At the r2SCAN+rVV10 and r2SCAN level, AlPS4 in P-42c shows a largest effective transverse piezoelectric coefficient of a clamped film of 0.04 C m⁻² and a maximum piezoelectric energy-harvesting figure of merit (FOM) of 0 GPa. At the r2SCAN+rVV10 and r2SCAN level, Ca4Al2(CO3)(OH)12·5H2O in P1 shows a largest effective transverse piezoelectric coefficient of a clamped film of 0.13 C m⁻² and a maximum piezoelectric energy-harvesting figure of merit (FOM) of 0.3 GPa. At the r2SCAN+rVV10 and r2SCAN level, BaAu2SiSeS3 in P1 shows a largest effective transverse piezoelectric coefficient of a clamped film of 0.29 C m⁻² and a maximum piezoelectric energy-harvesting figure of merit (FOM) of 0.71 GPa. At the r2SCAN meta-GGA level, Rb2Be2Si2O7 in Pnn2 shows a largest effective transverse piezoelectric coefficient of a clamped film of 0.04 C m⁻² and a maximum piezoelectric energy-harvesting figure of merit (FOM) of 0.03 GPa. At the r2SCAN+U and HSE06 level, CoTiV4O12 in C2 shows a largest effective transverse piezoelectric coefficient of a clamped film of 0.81 C m⁻² and a maximum piezoelectric energy-harvesting figure of merit (FOM) of 2.8 GPa. According to r2SCAN+U+rVV10 and HSE06, (NH4)2VOF4 in Pna21 has a largest effective transverse piezoelectric coefficient of a clamped film of 0.13 C m⁻² and a maximum piezoelectric energy-harvesting figure of merit (FOM) of 0.23 GPa. At the r2SCAN and HSE06 level, Gd2Ti2O7 in Cmc21 shows a largest effective transverse piezoelectric coefficient of a clamped film of 3.32 C m⁻² and a maximum piezoelectric energy-harvesting figure of merit (FOM) of 26.4 GPa. According to r2SCAN meta-GGA, NaHg2O2I in P6222 has a largest effective transverse piezoelectric coefficient of a clamped film of 0.08 C m⁻² and a maximum piezoelectric energy-harvesting figure of merit (FOM) of 0.06 GPa. At the r2SCAN+rVV10 and r2SCAN level, Ag2MgSnSe4 in I-4 shows a largest effective transverse piezoelectric coefficient of a clamped film of 0.39 C m⁻² and a maximum piezoelectric energy-harvesting figure of merit (FOM) of 1.7 GPa. According to r2SCAN meta-GGA, La2BiO5 in C2 has a largest effective transverse piezoelectric coefficient of a clamped film of 0.52 C m⁻² and a maximum piezoelectric energy-harvesting figure of merit (FOM) of 2.2 GPa. At the r2SCAN meta-GGA level, Ba3CrO6 in Cmc21 shows a largest effective transverse piezoelectric coefficient of a clamped film of 0.11 C m⁻² and a maximum piezoelectric energy-harvesting figure of merit (FOM) of 0.1 GPa. At the r2SCAN+rVV10 and r2SCAN level, AgInSeS in Cc shows a largest effective transverse piezoelectric coefficient of a clamped film of 0.46 C m⁻² and a maximum piezoelectric energy-harvesting figure of merit (FOM) of 2.2 GPa. At the r2SCAN and HSE06 level, Ca3Gd4O9 in R3 shows a largest effective transverse piezoelectric coefficient of a clamped film of 0.87 C m⁻². According to r2SCAN meta-GGA, K2TiSi3O9 in R3 has a largest effective transverse piezoelectric coefficient of a clamped film of 0.57 C m⁻² and a maximum piezoelectric energy-harvesting figure of merit (FOM) of 3.3 GPa. At the r2SCAN meta-GGA level, InGaSiF6 in P3m1 shows a largest effective transverse piezoelectric coefficient of a clamped film of 0.67 C m⁻² and a maximum piezoelectric energy-harvesting figure of merit (FOM) of 2.3 GPa. According to r2SCAN meta-GGA, Rb3VO(CO3)(O2)2 in Cm has a largest effective transverse piezoelectric coefficient of a clamped film of 0.26 C m⁻² and a maximum piezoelectric energy-harvesting figure of merit (FOM) of 1.2 GPa.